- CdI2-type VI2 (P-3m1), +1.5% uniaxial strain along [1-100]: rVV10 min. optical phonon freq. at Γ (imag. as negative) 87.28 1/cm
- CsBeAs (C2/m): r2SCAN min. optical phonon freq. at Γ (imag. as negative) 36.53 1/cm, average high-frequency dielectric constant 5.431, static refractive index n(0) averaged over directions 2.330
- BiSbAs2 (R3m), +0.5% uniaxial deformation along [1-100]: LDA min. optical phonon freq. at Γ (imag. as negative) 50.76 1/cm
- SnCSi (P3m1): HSE06 min. optical phonon freq. at Γ (imag. as negative) 55.75 1/cm
- B8 aluminum phosphide, 2 GPa: HSE12s min. optical phonon freq. at Γ (imag. as negative) 193.5 1/cm
- ScNbCr4 (F-43m): r2SCAN min. optical phonon freq. at Γ (imag. as negative) 199.1 1/cm
- InAl2GaP2Sb2 (Pm): PBEsol min. optical phonon freq. at Γ (imag. as negative) 45.65 1/cm
- In2Au4SbBi (Fmmm): PET-OMat-S (machine-learned potential) min. optical phonon freq. at Γ (imag. as negative) 23.80 1/cm
- In5GaAs2Sb4 (C2), (001) plane strained biaxially by +1.5%: PBEsol min. optical phonon freq. at Γ (imag. as negative) 40.33 1/cm
- Nb2PdSi2 (Immm): PBEsol min. optical phonon freq. at Γ (imag. as negative) 110.5 1/cm
- Ag2HgGeS3Se (Cm): r2SCAN min. optical phonon freq. at Γ (imag. as negative) 18.70 1/cm
- In2Al2P3As (R3m), ε = +2% along [0001], all other strain components zero: PBEsol min. optical phonon freq. at Γ (imag. as negative) 42.15 1/cm
- Sn9C (R3m): PBEsol min. optical phonon freq. at Γ (imag. as negative) 24.57 1/cm
- silicon tetrafluoride (SiF4) (I-43m), 6 GPa: PBEsol+D3(BJ) min. optical phonon freq. at Γ (imag. as negative) 209.1 1/cm
- LaCu2Si (R-3m), on the lattice of LaNi2Si: r2SCAN min. optical phonon freq. at Γ (imag. as negative) 119.6 1/cm
- Y8Si5C (I-4), +2.4% (001) biaxial strain, out-of-plane dimension fixed: PET-OMat-S (machine-learned potential) min. optical phonon freq. at Γ (imag. as negative) 44.06 1/cm
- triclinic CaGe2O5, +2% (100) biaxial strain, out-of-plane dimension fixed: r2SCAN min. optical phonon freq. at Γ (imag. as negative) 95.53 1/cm
- YRuO3 (Pnma), (010) plane strained biaxially by +2.4%: r2SCAN min. optical phonon freq. at Γ (imag. as negative) 102.7 1/cm
- AuBiS2 (R-3m), +1.5% (0001) biaxial strain, out-of-plane dimension fixed: PBEsol min. optical phonon freq. at Γ (imag. as negative) 41.47 1/cm, average high-frequency dielectric constant 9.849, static refractive index n(0) averaged over directions 3.138
- TiAg (Pmma): SevenNet-l3i5 (machine-learned potential) min. optical phonon freq. at Γ (imag. as negative) 69.35 1/cm
- silver oxide (Ag2O) (Fm-3m): LDA min. optical phonon freq. at Γ (imag. as negative) -108.4 1/cm
- V2CuS4 (Imm2), 20 GPa: PBEsol min. optical phonon freq. at Γ (imag. as negative) 67.71 1/cm
- ZrNb2TaS8 (P3m1): r²SCAN+D3(BJ) min. optical phonon freq. at Γ (imag. as negative) 14.35 1/cm
- Ruddlesden-Popper barium orthoplumbate (I4/mmm): r2SCAN min. optical phonon freq. at Γ (imag. as negative) 72.08 1/cm, average high-frequency dielectric constant 4.630, static refractive index n(0) averaged over directions 2.152